{"formula": "ordered PbS0.125Se0.875", "sg": "Pmmm", "case": "neutral V_Pb defect (site 2 of 4), 32 atoms per supercell", "xc": "HSE", "theoretical largest gap near EF [eV]": 0.823, "theoretical gap between the highest occupied and lowest unoccupied levels [eV]": 0.000}
{"formula": "TiMn2", "sg": "Fd-3m", "case": "Fe substituting for Mn, 1 in 16", "xc": "r2SCAN+rVV10", "remark": "doubtful", "energy of substitution [eV]": -1.17}
{"formula": "ScPdAuZn", "sg": "F-43m", "xc": "r2SCAN+D3(BJ)", "E_f [eV per atom]": -0.73}
{"formula": "strontium lutetium niobium oxide (Sr2LuNbO6)", "sg": "P21/c", "case": "(010) facet, film thickness 8.7 Å", "xc": "r²SCAN", "surface energy per unit area [J/m²]": 1.27}
{"formula": "Hf3Au5 intermetallic", "sg": "P4/mmm", "case": "(110) facet, film thickness 4.9 Å", "xc": "DFT-LDA", "remark": "doubtful: it includes the strain energy of another functional's geometry", "surface energy per unit area [J/m²]": 1.85}
{"formula": "V5Al4 intermetallic", "sg": "I4/mmm", "xc": "r²SCAN", "lattice parameter a [Å]": 8.675, "c-axis lattice parameter [Å]": 3.373}
{"formula": "Zr2FePtSbAs", "sg": "Cc", "xc": "r²SCAN", "remark": "doubtful", "conduction-band effective mass [m0]": 2.87}
{"formula": "SrPtAu11 intermetallic", "sg": "P-1", "case": "neutral H_i defect, pure-element reservoirs, 26-atom supercell", "xc": "r2SCAN+SOC", "remark": "doubtful: it includes the strain energy of another functional's geometry", "formation energy [eV]": 0.41}